First-principles data

Ta2AlC (#194), Zr dopant on an Al site by r2SCAN -> magnetic moment of Zr 0 μB, relaxation volume 8.6 Å³, shortest Zr-Ta distance 2.92 Å, shortest Zr-Al distance 3.05 Å